* orthorhombic CsKCoO₃ [Aem2, no. 39]: r2SCAN+U enthalpy of formation -1.4 eV per atom
* cubic yttrium dodecaboride (YB₁₂) [Fm-3m, no. 225], compare: mixture: DFT (LDA) calculated E_g (LDA) 0.00 eV; vs expt.: band gap = 0 eV (a metal, no gap)